Crystal; Method; Remark; Result
P(010)/Sr3SiO5(101) junction; r2SCAN+rVV10 with HSE06 band edges; -; "valence band offset (P relative to Sr3SiO5) 2.76 eV; conduction band offset (P relative to Sr3SiO5) -2.46 eV"
InTaO4(11-1)/SrSiO3(10-1) junction; r2SCAN+rVV10 with HSE06 band edges; -; "valence band offset (InTaO4 relative to SrSiO3) 0.41 eV; conduction band offset (InTaO4 relative to SrSiO3) -0.69 eV"
NdPdBi(110)/Si2CN4(100) junction; r2SCAN+rVV10 with HSE06 band edges; 4f levels left out; "valence band offset (NdPdBi relative to Si2CN4) 2.82 eV; conduction band offset (NdPdBi relative to Si2CN4) -2.73 eV"
AgInSe2(103)/AgGaSe2(103) junction; r2SCAN+rVV10 with HSE06 band edges; not checked against measurements; "valence band offset (AgInSe2 relative to AgGaSe2) 0.00 eV; conduction band offset (AgInSe2 relative to AgGaSe2) -0.50 eV"
Fm-3m Rb2Se(110) on Pnma SrZrO3(001); r2SCAN+rVV10 with HSE06 band edges; -; "valence band offset (Rb2Se relative to SrZrO3) 1.62 eV; conduction band offset (Rb2Se relative to SrZrO3) -1.06 eV"
P-3m1 Pr2O2Se(01-11) on C2/m GaTe(20-1); r2SCAN+rVV10 with HSE06 band edges; 4f levels left out; "valence band offset (Pr2O2Se relative to GaTe) -0.14 eV; conduction band offset (Pr2O2Se relative to GaTe) 1.21 eV"
RbHgF3(110)/ScF3(110) junction; r2SCAN+rVV10 with HSE06 band edges; -; "valence band offset (RbHgF3 relative to ScF3) 3.01 eV; conduction band offset (RbHgF3 relative to ScF3) -3.56 eV"
tetragonal BaTiO3(110)/Bi2Se3(0001) junction; r2SCAN+rVV10 with HSE06 band edges; -; valence band offset (BaTiO3 relative to Bi2Se3) -1.07 eV
Cmc21 Al4CO4(010) on Fm-3m CrN(100); r2SCAN+rVV10 with HSE06 band edges; -; "valence band offset (Al4CO4 relative to CrN) -2.66 eV; conduction band offset (Al4CO4 relative to CrN) 0.93 eV"
Ge(110)/AlGaAs2(100) [zincblende (110)] junction, coincidence cell 3; r2SCAN+rVV10 with HSE06 band edges; this method missed its lab check; "valence band offset (Ge relative to AlGaAs2) 0.93 eV; conduction band offset (Ge relative to AlGaAs2) -0.14 eV"
F-43m CuBr(110) on I-42d CuGaSe2(110); r2SCAN+rVV10; not checked against measurements; "valence band offset (CuBr relative to CuGaSe2) 0.15 eV; conduction band offset (CuBr relative to CuGaSe2) 0.44 eV"
P31c Si3N4(10-10) on P-3m1 HfS2(0001); r2SCAN+rVV10 with HSE06 band edges; -; "valence band offset (Si3N4 relative to HfS2) 0.82 eV; conduction band offset (Si3N4 relative to HfS2) 5.12 eV"
P-4m2 HgCdTe2(100) [zincblende (110)] on P43212 ZnP2(001); r2SCAN+rVV10 with HSE06 band edges; -; "valence band offset (HgCdTe2 relative to ZnP2) 0.47 eV; conduction band offset (HgCdTe2 relative to ZnP2) -1.22 eV"
I-42d ZnGeP2(100) on F-43m ZnS(100), fit 2; r2SCAN+rVV10 with HSE06 band edges; not checked against measurements; "valence band offset (ZnGeP2 relative to ZnS) 0.80 eV; conduction band offset (ZnGeP2 relative to ZnS) -0.73 eV"
AlGa3N4(010) [wurtzite (11-20)]/BaO2(001) junction; r2SCAN+rVV10 with HSE06 band edges; -; "valence band offset (AlGa3N4 relative to BaO2) 1.18 eV; conduction band offset (AlGa3N4 relative to BaO2) 1.06 eV"
Pnma Ca3SiO(100) on P213 RuSi(110); r2SCAN+rVV10 with HSE06 band edges; -; "valence band offset (Ca3SiO relative to RuSi) 0.51 eV; conduction band offset (Ca3SiO relative to RuSi) 0.37 eV"